r²SCAN run on CoPt2NiSi4 (Pm) finished: Si-site bond distance averaged over the first neighbor shell = 2.448 Å